DFT results

We ran r2SCAN on TiCuAl (space group Imma) and found that its density is 5.29 g/cm³, its energy above competing phases is 10 meV/atom, its cohesive energy is 4.45 eV/atom and its states at Fermi level is 0.46 per eV per atom.

We ran PBE on SnS$_{2}$O$_{7}$ (space group Cc) and found that its density is 2.73 g/cm³, its energy above competing phases is 25 meV/atom and its cohesive energy is 4.37 eV/atom.